DFT results

We ran HSE06 ΔSCF on r2SCAN+rVV10 geometries on an O atom (in C7H9O2Si; bonded to C and Si; accepting an H bond from O) of the adsorbed product of the step O-SiPh(OMe)2* + H2O → O-SiPh(OH)(OMe)* + MeOH (earlier: SiPh(OMe)3 binds at O-H and loses OMe as MeOH) on α-cristobalite SiO2(101) with 4.9 single silanols per nm² (coverage 0.61 per nm²) (remark: not checked against measurements; the product may have lower forms) and found that its core-level O 1s binding-energy shift (relative to O bonded to C and Si in gaseous SiPh(OMe)3) is 0.21 eV. When the C–Cl complex (C_Al–Cl_O) in corundum (Al₂O₃) (charge 0, atom: O with 1 C at 1.39 Å and 2 Al at 1.88 to 2.15 Å, 1.4 Å from the defect) is calculated with HSE06 ΔSCF on r2SCAN geometries (remark: such values missed their lab check), the ΔEB(O 1s) relative to the perfect crystal is 1.41 eV.